First-principles data

Q: What does r²SCAN give for K3Mn2Sn2 (P6/mmm) (remark: the magnetic order is undecided)?
A: The net moment is 0.01 μB/atom.

Q: What does r2SCAN+rVV10 give for chalcopyrite InGaP2 (I-42d)?
A: The energy of formation is -0.42 eV/atom.